* amorphous InGaZnO4 of low density (4.75 g/cm³), O atom (bonded to 3 In and 1 Zn; 2.61 Å from the defect) at an O vacancy holding one H (charge +1; as H on metal; the missing O was bonded to 1 In, 2 Ga and 1 Zn; nearest metals Ga at 1.9 Å, Ga at 2.2 Å, In at 2.3 Å, Zn at 2.5 Å and Ga at 3.0 Å): DFT-r2SCAN (remark: such values missed their lab check; a learned potential made the glass; the sign means little, as η is near 1) quadrupole coupling C_Q of ¹⁷O -1.90 MHz, field-gradient asymmetry η 0.96